Q: What does DFT-HSE06 give for SrYGa4 in I-4m2 (remark: without LO-TO splitting)?
A: The highest zone-center phonon frequency is 251 cm-1.

Task: estimate the DFT-PBEsol result for NbTiSi4 in C2/m (remark: without LO-TO splitting).
Answer: highest zone-center phonon frequency 343 cm-1

Q: What does DFT-HSE06 give for barium aluminum tantalate (Ba2AlTaO6) in Fm-3m?
A: The lattice constant a is 7.956 Å, the density is 7.630 g/cm³ and the mean distance to the nearest neighbour is 2.146 Å.

Q: What does BEEF-vdW give for La8AgAuAl2 in I4/mmm?
A: The formation energy is -0.28 eV/atom.